{"formula": "hydroxylated α-cristobalite SiO2(101) (single silanols, 4.9 OH/nm²)", "case": "C atom (bonded to 3 H and C; one of 3 alike) of intact adsorbed Sc(MeCp)3, coverage 0.61 per nm²", "xc": "PBEsol ΔSCF on r²SCAN+rVV10 geometries", "remark": "not checked against measurements; partly dissociated, with a bond stretched by over 18%", "core-level C 1s binding-energy shift (relative to C bonded to 3 H and C in gaseous Sc(MeCp)3) [eV]": -0.44}
{"formula": "polar orthorhombic hafnia", "sg": "Pca21", "case": "Y-Si pair (Y_Hf–Si_Hf), charge 0, spin 1/2, about C1 symmetry, nucleus: Si with 4 O at 1.67 to 1.71 Å, part of the defect, 2.77 Å from the atom with the most spin", "xc": "DD-PBE0 on HSE06 geometries", "remark": "a lower, rearranged state exists; the electron may be partly the host's own", "net spin on the atom (in its Voronoi cell) [electrons]": -0.002}